First-principles data

DFT-PBEsol gives Co2GeSi (Pmn21) a spin polarisation near the Fermi level of -22.98 % and a largest spin moment on one atom of 0.289 μB. DFT-PBE predicts that CaIrO3 (Cmcm) (at 12 GPa) has a spin polarisation near the Fermi level of -9.23 %. AM05 predicts that Sr2Co5Cd5 intermetallic (No. 187) has a spin polarisation near the Fermi level of -58.77 % and a largest spin moment on one atom of 1.615 μB. DFT-PBEsol gives the yttrium cobalt titanium oxide Y2CoTiO6 (No. 123) (remark: doubtful) a spin polarisation near the Fermi level of 6.70 %. DFT-r2SCAN gives the strontium titanium ruthenium oxide Sr2TiRuO6 (No. 123) (at 6 GPa) (remark: doubtful) a spin polarisation near the Fermi level of -84.12 % and a largest spin moment on one atom of 1.088 μB. revPBE gives the niobium titanium oxide NbTi3O8 (No. 12) (+2.4% uniaxial strain along [100], other dimensions held) (remark: doubtful: the run may have ended in a false, metastable or unconverged electronic or spin state) a spin polarisation near the Fermi level of 10.60 % and a largest spin moment on one atom of 0.060 μB. DFT-PBE gives Li2NbOsO6 (R3) (-1.6% biaxial strain in the (0001) plane) a spin polarisation near the Fermi level of 42.48 %, a largest spin moment on one atom of 1.554 μB, an energy relative to the unstrained cell of 4.113 meV/atom and a mean in-plane stress, positive in tension of -3.553 GPa. WC gives TaCoAl2 intermetallic (No. 123) (remark: doubtful) a spin polarisation near the Fermi level of -13.73 % and a largest spin moment on one atom of 0.254 μB. DFT (LDA) predicts that MnFe2PtNi8 intermetallic (No. 47) has a spin polarisation near the Fermi level of -23.74 % and a largest spin moment on one atom of 3.008 μB. rev-vdW-DF2 predicts that CuP2VSe6 (No. 5) has a spin polarisation near the Fermi level of 94.61 % and a largest spin moment on one atom of 1.931 μB. DFT-PBE gives Fe3PbSn intermetallic (No. 166) (+5.4% shear strain between [0001] and [1-100]) (remark: doubtful) a spin polarisation near the Fermi level of -3.68 %. DFT-PBEsol predicts that MgNd2Cu2 (P4/mbm) has a spin polarisation near the Fermi level of 78.12 % and a largest spin moment on one atom of 3.157 μB. DFT-r2SCAN gives the strontium indium vanadium oxide SrInVO4 (No. 107) (at 7.5 GPa) a spin polarisation near the Fermi level of 40.70 % and a largest spin moment on one atom of 1.269 μB. DFT-PBEsol predicts that the lithium niobium copper oxide Li4NbCu3O8 (No. 12) (+3% biaxial strain in the (001) plane) has a spin polarisation near the Fermi level of -0.09 % and a mean in-plane stress, positive in tension of 6.136 GPa. DFT-PBE gives CaRuO2Se (No. 123) (at 10 GPa) (remark: doubtful) a spin polarisation near the Fermi level of 13.90 % and a largest spin moment on one atom of 0.302 μB. DFT-PBEsol predicts that Fe3CoNi intermetallic (No. 160) (at 1.5 GPa) has a spin polarisation near the Fermi level of 6.17 % and a largest spin moment on one atom of 2.172 μB.